DFT results

crystal  symmetry  method  remark  γ_surf [J/m2]
ThFeAsN (0 0 1)  P4/nmm  DFT-r2SCAN  may be polar  1.4